DFT results

Crystal & System & Functional & Remark & Result \\
\hline
gas-phase reaction Ru(Me-amd)2(CO)2 → Ru(Me-amd)2(CO) + CO & Me-amd: N,N'-dimethylacetamidinato & ωB97M(2)//PBE0-D3(BJ) & this method missed its lab check & ΔH$_{diss}$(298 K) of the bond 181.0 kJ mol⁻¹ \\
the gas-phase reaction SeCl(OMe) → SeCl + OMe & - & CCSD(T)//PBE0-D3(BJ) & not checked against measurements & ΔH$_{diss}$(298 K) of the bond 231.3 kJ mol⁻¹ \\
gas-phase reaction Zr(MeCp)(OH)3 → Zr(MeCp)(OH)2 + OH & - & PBE0-D3(BJ) & not checked against measurements & ΔH$_{diss}$(298 K) of the bond 477.5 kJ mol⁻¹; ΔS of reaction at T = 298 K and p = 1 bar 158 J/(mol K) \\
gas-phase reaction Ti(NH2)(NMe2)3 → Ti(NH2)(NMe2)2 + NMe2 & - & ωB97M-V//PBE0-D3(BJ) & not checked against measurements; unsure, as CCSD(T) disagrees & ΔH$_{diss}$(298 K) of the bond 309.5 kJ mol⁻¹; reaction Gibbs energy, Δ$_{r}$G, at T = 298 K and p = 1 bar 253 kJ mol⁻¹; reaction Gibbs energy, Δ$_{r}$G, at T = 500 K and p = 1 bar 213 kJ mol⁻¹; reaction Gibbs energy, Δ$_{r}$G, at T = 700 K and p = 1 bar 175 kJ mol⁻¹ \\
gas-phase reaction Ni(CO)3(py) → Ni(CO)3 + pyridine & py: pyridine & CCSD(T)//PBE0-D3(BJ) & - & ΔH$_{diss}$(298 K) of the bond 91.5 kJ mol⁻¹ \\
gas-phase reaction CuCl(PEt3) → CuCl + PEt3 & - & ωB97M-V//PBE0-D3(BJ) & this method missed its lab check; unsure, as CCSD(T) disagrees & ΔH$_{diss}$(298 K) of the bond 216.9 kJ mol⁻¹; reaction Gibbs energy, Δ$_{r}$G, at T = 298 K and p = 1 bar 171 kJ mol⁻¹; reaction Gibbs energy, Δ$_{r}$G, at T = 500 K and p = 1 bar 137 kJ mol⁻¹; reaction Gibbs energy, Δ$_{r}$G, at T = 700 K and p = 1 bar 104 kJ mol⁻¹ \\
gas-phase reaction Li(acac) → Li + acac & acac: acetylacetonato & CCSD(T)//PBE0-D3(BJ) & not checked against measurements & ΔH$_{diss}$(298 K) of the bond 481.1 kJ mol⁻¹ \\
gas-phase reaction Zr(NMe2)4(NCMe) → Zr(NMe2)4 + MeCN & NCMe: acetonitrile & r2SCAN-D4//PBE0-D3(BJ) & not checked against measurements & ΔH$_{diss}$(298 K) of the bond 27.9 kJ mol⁻¹ \\
the gas-phase reaction AlMe2Cl(SMe2) → AlMe2Cl + Me2S & - & ωB97M-V//PBE0-D3(BJ) & this method missed its lab check & ΔH$_{diss}$(298 K) of the bond 87.2 kJ mol⁻¹; reaction Gibbs energy, Δ$_{r}$G, at T = 298 K and p = 1 bar 37 kJ mol⁻¹; reaction Gibbs energy, Δ$_{r}$G, at T = 500 K and p = 1 bar 3 kJ mol⁻¹; reaction Gibbs energy, Δ$_{r}$G, at T = 700 K and p = 1 bar -30 kJ mol⁻¹ \\
gas-phase reaction WO2(OH)2 → WO2(OH) + OH & - & CCSD(T)//PBE0-D3(BJ) & not checked against measurements & ΔH$_{diss}$(298 K) of the bond 489.2 kJ mol⁻¹ \\
gas-phase reaction MgCp(OEt) → MgCp + OEt & - & CCSD(T)//PBE0-D3(BJ) & not checked against measurements & ΔH$_{diss}$(298 K) of the bond 403.3 kJ mol⁻¹ \\
the gas-phase reaction InCl2(O2CH) → InCl2 + O2CH & - & ωB97M(2)//PBE0-D3(BJ) & not checked against measurements & ΔH$_{diss}$(298 K) of the bond 404.5 kJ mol⁻¹ \\
gas-phase reaction AsBr3 → AsBr2 + Br & - & ωB97M(2)//PBE0-D3(BJ) & - & ΔH$_{diss}$(298 K) of the bond 245.7 kJ mol⁻¹ \\
gas-phase reaction LaEtCl2 → LaCl2 + Et & - & PBE0-D3(BJ) & not checked against measurements & ΔH$_{diss}$(298 K) of the bond 263.6 kJ mol⁻¹; ΔS of reaction at T = 298 K and p = 1 bar 172 J/(mol K) \\
the gas-phase reaction SiF3(OMe) → SiF2(OMe) + F & - & PBE0-D3(BJ) & - & ΔH$_{diss}$(298 K) of the bond 655.7 kJ mol⁻¹; ΔS of reaction at T = 298 K and p = 1 bar 153 J/(mol K) \\
gas-phase reaction GaCl2(NMe2) → GaCl2 + NMe2 & - & ωB97M(2)//PBE0-D3(BJ) & not checked against measurements & ΔH$_{diss}$(298 K) of the bond 320.4 kJ mol⁻¹ \\